Computed values

Compound; Symmetry; Theory; Mean atomic volume [Å3/atom]
cubic Mg4Se3S; #215; r²SCAN; 25.4